tetragonal ZnIn2Se4 (zinc indium selenide) (I-4, #82); PET-OMAD-S (machine-learned potential); elastic constant C44: 24.58 GPa; Poisson's ratio (Hill average): 0.270; longitudinal speed of sound in a polycrystal: 3.221 km/s; transverse speed of sound in a polycrystal: 1.807 km/s; elastic Debye temperature: 201.0 K
MgGeN2 (P3m1); SevenNet-l3i5 (machine-learned potential); elastic constant C44: 53.62 GPa; Poisson's ratio (Hill average): 0.296; longitudinal speed of sound in a polycrystal: 7.268 km/s; transverse speed of sound in a polycrystal: 3.915 km/s; elastic Debye temperature: 563.7 K
trigonal Au-Pd-In compound AuPd2In (P-3m1, #164); PET-MAD-S 1.6 (machine-learned potential); elastic constant C44: 56.18 GPa; Poisson's ratio (Hill average): 0.372; longitudinal speed of sound in a polycrystal: 3.650 km/s; transverse speed of sound in a polycrystal: 1.649 km/s; elastic Debye temperature: 214.2 K
cubic Ti-Cu-In compound TiCu2In (Fm-3m, #225), with the lattice vectors of TiCu2Al; DFT (LDA); elastic constant C44: 134.9 GPa; Poisson's ratio (Hill average): 0.351; longitudinal speed of sound in a polycrystal: 5.968 km/s; transverse speed of sound in a polycrystal: 2.863 km/s; elastic Debye temperature: 409.4 K